DFT results

Q: What does DFT-r2SCAN give for Cr2Ru in Fd-3m?
A: The formation energy from the elements is 0.22 eV atom⁻¹.

Task: estimate the DFT-PBEsol result for HfGeTe in P4/nmm.
Answer: formation energy from the elements -0.74 eV atom⁻¹

Q: What does DFT-HSE06 give for AgPd2Zn in Fm-3m?
A: The formation energy from the elements is -0.44 eV atom⁻¹.

Task: estimate the r2SCAN+rVV10 result for PtPbAsO6 in P312.
Answer: formation energy from the elements -1.09 eV atom⁻¹

Task: estimate the r2SCAN+SOC result for ordered ZnS0.25Se0.5Te0.25 in R3m (remark: doubtful: it includes the strain energy of another functional's geometry).
Answer: formation energy from the elements -0.47 eV atom⁻¹

Task: estimate the SCAN result for GaNbO4 in I-4 (remark: doubtful: it includes the strain energy of another functional's geometry).
Answer: formation energy from the elements -2.49 eV atom⁻¹

Q: What does WC give for InS2Sc in R-3m?
A: The formation energy from the elements is -1.52 eV atom⁻¹.

Q: What does rev-vdW-DF2 give for Rb3AgO2 in Ibam (remark: doubtful: it includes the strain energy of another functional's geometry)?
A: The formation energy from the elements is -1.01 eV atom⁻¹.

Task: estimate the SevenNet-0 (machine-learned potential) result for NbMo2 in Fd-3m.
Answer: formation energy from the elements -0.08 eV atom⁻¹

Task: estimate the PET-MAD-S 1.6 (machine-learned potential) result for ordered Sr2Cd0.5Hg0.5As2 in Cm.
Answer: formation energy from the elements -1.10 eV atom⁻¹

Task: estimate the optPBE-vdW result for Al6Cu3HfSc2 in C2/m.
Answer: formation energy from the elements -0.38 eV atom⁻¹

Q: What does DFT-PBEsol give for ordered In0.5Ga0.5P0.75As0.25 in P-4m2?
A: The formation energy from the elements is -0.27 eV atom⁻¹.